Task: estimate the SCAN+rVV10 result for SnPb3 in R3m.
Answer: electronic density of states near the Fermi level (within about 0.4 eV) 0.229 states/eV per atom